Calculated properties

second reaction intermediate for cleavage of the Si–N bond in Si(NH2)F2-N(SiH3)2 (silicon nitride cluster model) by H2PO4⁻ in aqueous solution, 3 further explicit waters, etchant at 1 mol/L, associative path; at this point: adduct by ωB97M-V/SMD//B3LYP-D4 -> Wiberg bond index of the Si–N bond to the leaving group 0.77, intrinsic atomic orbital (IAO) charge on the Si center 1.90 e, IAO charge on the leaving N -1.31 e, Si–O Wiberg index for the newly created bond 0.68